## AlB2PAs2 [Imm2]
AK13 results
one-third of the trace of the high-frequency dielectric tensor: 9.005
orientationally averaged refractive index in the long-wavelength limit: 3.001

## ZnHfO3 [Pnma]
DFT (r2SCAN) results
one-third of the trace of the high-frequency dielectric tensor: 4.596
orientationally averaged refractive index in the long-wavelength limit: 2.144

## GaAl3As4 [P3m1]
r2SCAN+D3(BJ) results
one-third of the trace of the high-frequency dielectric tensor: 8.915
orientationally averaged refractive index in the long-wavelength limit: 2.986
measured: Al0.75Ga0.25As (alloy, F-43m): refractive index = 3.027 (film, at 1550 nm, m-line grating coupling)

## Ba2SrW2O9 [R-3m], shear strain of +1.12% between the [1-100] and [0001] directions
DFT (PBEsol) results
one-third of the trace of the high-frequency dielectric tensor: 4.937
orientationally averaged refractive index in the long-wavelength limit: 2.222

## KMg4SbBi2 [P4/mmm]
DFT (r2SCAN) results
remark: doubtful: two programs disagree under PBEsol
one-third of the trace of the high-frequency dielectric tensor: 8.976
orientationally averaged refractive index in the long-wavelength limit: 2.996

## KScSTe [R3m]
DFT (PBEsol) results
remark: doubtful
one-third of the trace of the high-frequency dielectric tensor: 8.063
orientationally averaged refractive index in the long-wavelength limit: 2.840

## YInO3 [Pnma]
DFT (PBEsol) results
one-third of the trace of the high-frequency dielectric tensor: 4.664
orientationally averaged refractive index in the long-wavelength limit: 2.160

## MgY2ZrN4 [I-42m]
DFT (LDA) results
one-third of the trace of the high-frequency dielectric tensor: 6.520
orientationally averaged refractive index in the long-wavelength limit: 2.554
Δn (ne − no): 0.056

## AlNbO4 [I-4m2], started as Imm2
AM05 results
one-third of the trace of the high-frequency dielectric tensor: 4.975
orientationally averaged refractive index in the long-wavelength limit: 2.230
Δn (ne − no): -0.022

## Lu3Y2GaN6 [P-6m2]
GAM results
remark: doubtful
one-third of the trace of the high-frequency dielectric tensor: 6.825
orientationally averaged refractive index in the long-wavelength limit: 2.612

## K5AgO2Te [P4/mmm]
DFT (r2SCAN) results
one-third of the trace of the high-frequency dielectric tensor: 3.190
orientationally averaged refractive index in the long-wavelength limit: 1.786

## Sr6Al4As5P3 [P1]
DFT (PBEsol) results
remark: doubtful
one-third of the trace of the high-frequency dielectric tensor: 9.197
orientationally averaged refractive index in the long-wavelength limit: 3.033

## Li2PbGeSe3S [Cm]
DFT (PBEsol) results
one-third of the trace of the high-frequency dielectric tensor: 9.265
orientationally averaged refractive index in the long-wavelength limit: 3.044

## Cs4H3Br [Pmmm]
r2SCAN+D4 results
one-third of the trace of the high-frequency dielectric tensor: 2.697
orientationally averaged refractive index in the long-wavelength limit: 1.642

## RbAlPH [P6_3mc]
r2SCAN+D3(BJ) results
one-third of the trace of the high-frequency dielectric tensor: 4.904
orientationally averaged refractive index in the long-wavelength limit: 2.215
Δn (ne − no): -0.326

## KTaF6 [Fm-3m]
DFT (LDA) results
one-third of the trace of the high-frequency dielectric tensor: 1.738
orientationally averaged refractive index in the long-wavelength limit: 1.319
Δn (ne − no): 0.000